First-principles data

According to r²SCAN+U, cobalt dititanate (Cmcm) has an OH* binding free energy ΔG_OH of 2.04 eV, an oxygen evolution overpotential η of 0.81 V and a reaction Gibbs energy ΔG of the OH-to-O step of 1.99 eV.
At the r²SCAN+U level, laihunite (Fe3Si2O8) shows an OH* binding free energy ΔG_OH of 0.87 eV, an oxygen evolution overpotential η of 1.12 V and a reaction Gibbs energy ΔG of the OH-to-O step of 0.76 eV.
At the r²SCAN+U level, manganese orthogermanate (Pnma) shows an OH* binding free energy ΔG_OH of 0.53 eV, an oxygen evolution overpotential η of 0.60 V, a reaction Gibbs energy ΔG of the OH-to-O step of 1.39 eV and an absolute deviation of ΔG_O − ΔG_OH from 1.6 eV of 0.21 eV.
At the r²SCAN+U level, magnesium vanadium oxide (Mg4VO5) (I4/m) shows an OH* binding free energy ΔG_OH of -0.84 eV, an oxygen evolution overpotential η of 1.97 V, a reaction Gibbs energy ΔG of the OH-to-O step of -0.03 eV and an absolute deviation of ΔG_O − ΔG_OH from 1.6 eV of 1.63 eV.
According to DFT (r2SCAN), vanadium(V) oxide (Pnma) has an OH* binding free energy ΔG_OH of 1.79 eV, an oxygen evolution overpotential η of 1.25 V, a reaction Gibbs energy ΔG of the OH-to-O step of 2.48 eV and an absolute deviation of ΔG_O − ΔG_OH from 1.6 eV of 0.88 eV.
According to r²SCAN+U, strontium iron aluminum oxide (Sr2FeAl3O8) (P2_1) has an OH* binding free energy ΔG_OH of 0.88 eV.
At the r²SCAN+U level, NiWO4 (P2/c) shows an OH* binding free energy ΔG_OH of 2.11 eV, an oxygen evolution overpotential η of 0.89 V and a reaction Gibbs energy ΔG of the OH-to-O step of 2.12 eV.
At the r²SCAN+U level, double perovskite Ba2NiMoO6 (Fm-3m) shows an OH* binding free energy ΔG_OH of 0.72 eV, an oxygen evolution overpotential η of 1.03 V and a reaction Gibbs energy ΔG of the OH-to-O step of 2.26 eV.